an AlSc5Mg4(110) slab in P4/mmm (7.4 Å film) was studied in HSE06 hybrid DFT, where its E_vac − E_F equals 3.9 eV. Within HSE06 hybrid DFT, GaPd3Ca2 in R-3m is found to have an incompressibility of 87 GPa. Within r2SCAN meta-GGA, a neutral N vacancy (site 1 of 3) in Hf5ZrN5 in C2/m (33-atom cell, from the pure elements) (remark: doubtful) is found to have an E_form of 3.7 eV. CuCo3O in Pm-3m was studied in LDA (VWN), where its net magnetic moment μ equals 0.8 μ_B/atom.